monoclinic hafnium dioxide [P2_1/c], Si_Hf-O_i pair, charge +1, spin 1/2, about C1 symmetry, nucleus: O with 1 Si at 1.77 Å and 2 Hf at 2.08 to 2.18 Å, 2.28 Å from the atom with the most spin / HSE06 / ¹⁷O principal hyperfine coupling constant (smallest in magnitude): -1.63 MHz / ¹⁷O HFC principal value Aii (second largest in magnitude): -1.71 MHz / oxygen-17 hyperfine interaction tensor eigenvalue farthest from zero: -45.6 MHz / core correction A1c to the ¹⁷O Fermi-contact hyperfine coupling: 12.1 MHz
α-quartz SiO2 [P3221], Al on Si's site next to interstitial Cu, charge -1, spin 1/2, about C2 symmetry, nucleus: O with 2 Si at 1.60 to 1.72 Å, 2.54 Å from the atom with the most spin, mean of 2 alike / HSE06 (remark: this charge is never the stable one) / ¹⁷O principal hyperfine coupling constant (smallest in magnitude): -95.4 MHz / ¹⁷O HFC principal value Aii (second largest in magnitude): -96.5 MHz / oxygen-17 hyperfine interaction tensor eigenvalue farthest from zero: -169 MHz / core correction A1c to the ¹⁷O Fermi-contact hyperfine coupling: 18.7 MHz